Calculated properties

gas-phase dissociation AlMe(nBu) → Al(nBu) + CH3 by r2SCAN-D4//ωB97X-D3(BJ) (remark: not checked against measurements) → bond dissociation energy at 0 K 2.07 eV
gas-phase dissociation AlH3(PMe3) → AlH2(PMe3) + H by B2GP-PLYP-D3(BJ)//ωB97X-D3(BJ) (remark: not checked against measurements) → bond dissociation energy at 0 K 3.54 eV
BH$_{2}$(CO)(g) dissociating to BH$_{2}$(g) and CO(g) by ωB97M-V//ωB97X-D3(BJ) (remark: not checked against measurements) → bond dissociation energy at 0 K 2.28 eV
the gas-phase dissociation AlCl2(OSiH3) → AlCl2 + SiH3O by r2SCAN-D4//ωB97X-D3(BJ) (remark: not checked against measurements) → bond dissociation energy at 0 K 5.41 eV
Ir(SiH$_{3}$)(CO)$_{4}$(g) dissociating to Ir(SiH$_{3}$)(CO)$_{3}$(g) and CO(g) by r2SCAN-D4//ωB97X-D3(BJ) (remark: not checked against measurements) → bond dissociation energy at 0 K 1.41 eV
splitting of a free SiO(OH)$_{2}$ molecule into neutral Si(OH)$_{2}$ and O fragments by B2GP-PLYP-D3(BJ)//ωB97X-D3(BJ) (remark: not checked against measurements) → bond dissociation energy at 0 K 5.72 eV
gas-phase dissociation Ir(EtCp)(CO)2 → Ir(EtCp)(CO) + CO by B2GP-PLYP-D3(BJ)//ωB97X-D3(BJ) (remark: not checked against measurements; a ground state's spin is unsure) → bond dissociation energy at 0 K 3.22 eV
gas-phase dissociation 1,2,4,5-C6H2F4 → C6H2F3 (SMILES Fc1[c]cc(F)c(F)c1) + F, parent molecule: 1,2,4,5-tetrafluorobenzene by r2SCAN-D4//ωB97X-D3(BJ) (remark: not checked against measurements) → bond dissociation energy at 0 K 5.21 eV
SiCl$_{2}$(NH$_{2}$)(g) dissociating to SiCl$_{2}$(g) and NH$_{2}$(g) by CCSD(T)//ωB97X-D3(BJ) (remark: not checked against measurements) → bond dissociation energy at 0 K 2.72 eV
gas-phase dissociation In(dmae) → In + dmae, dmae: 2-dimethylaminoethoxo by CCSD(T)//ωB97X-D3(BJ) (remark: not checked against measurements) → bond dissociation energy at 0 K 3.95 eV
gas-phase dissociation Si(NMe2)(OMe) → Si(NMe2) + OCH3 by CCSD(T)//ωB97X-D3(BJ) (remark: not checked against measurements) → bond dissociation energy at 0 K 4.61 eV
gas-phase dissociation PH2(NEt2) → PH2 + NEt2 by PBE0-D3(BJ)//ωB97X-D3(BJ) (remark: not checked against measurements) → bond dissociation energy at 0 K 2.61 eV